* TiMo2C2 (space group #164): r2SCAN density 7.67 g/cm³, energy above competing phases -10 meV/atom, cohesive energy 6.75 eV/atom, states at Fermi level 0.36 per eV per atom
* (01-12) rhombohedral FeF3 surface (space group #167): r²SCAN+U (remark: may be polar) surface energy 1.34 J/m2